DFT results

perovskite-type TbRh3B, neutral V_Tb center, 35-atom cell by DFT (PBEsol) → mean radial shift ⟨Δr⟩ of the defect's first neighbours (negative if inward) -0.003 Å, displacement d_max of the most displaced host atom 0.022 Å
Pt2Cu3 (P42/m, No. 84) by PET-OMAD-S (machine-learned potential) → formation enthalpy -0.10 eV atom⁻¹
BaRh3Ge2 (Imma) by hybrid DFT (HSE06) → DOS near E_F (about ±0.4 eV) 0.310 states/eV per atom
In6GaNAs6 (P1, No. 1), neutral V_As center (site 5 of 6), 42-atom cell by hybrid DFT (HSE06) → calculated highest occupied to lowest unoccupied eigenvalue gap 0.000 eV
YPdZn (P-62m, No. 189) by DFT (PBEsol) → formation enthalpy -0.74 eV atom⁻¹
SrAg3Ga(100) (I4mm, No. 107), 9.4 Å film by DFT-LDA → calculated bandgap 0.00 eV
Sr2Ti2Bi2OF2 (Fmmm), Se substituting for Bi, 1 in 8 by hybrid DFT (HSE06) (remark: doubtful: the cells may differ in a second way, such as a distortion that only some of them made, so their differences needn't come from the stated change) → DOS near E_F (about ±0.4 eV) 0.142 states/eV per atom
CoIn2 (I4/mcm), (101) surface, 10.5 Å film by DFT (r2SCAN) (remark: doubtful: it includes the strain energy of another functional's geometry) → surface energy σ 0.81 J m-2
α-Sr2CrO4(001), 18.8 Å film by r2SCAN+rVV10 → DOS near E_F (about ±0.2 eV) 0.438 states/eV per atom, DOS spin polarization near E_F 100 %, maximum site-projected spin moment 1.988 μB
Rh7Al3 (C2/m, No. 12) by DFT (r2SCAN) → cell volume per atom 13.6 Å³ per atom
TaMoCo5Pt (Amm2) by SevenNet-l3i5 (machine-learned potential) → formation enthalpy -0.24 eV atom⁻¹
SrTlO2Br(010) (P21/m, No. 11), 4.4 Å film by HSE03 → calculated bandgap 3.70 eV